First-principles data

ordered Cd0.5Mg0.5S (I-42d, #122) | SCAN+rVV10 | mh* (harmonic average over directions): 0.561 m_e
ordered Rb1.5K0.5CuSb (Pm, #6), uniaxially strained by -1.2% along [100] | r²SCAN (remark: doubtful) | mh* (harmonic average over directions): 1.999 m_e
CH4N2Te (P21212, #18), at p = 0.5 GPa | r2SCAN+D3(BJ) | mh* (harmonic average over directions): 0.837 m_e
Ga4TiO8 (C2/m, #12), at p = 6 GPa | GGA-PBEsol | mh* (harmonic average over directions): 3.066 m_e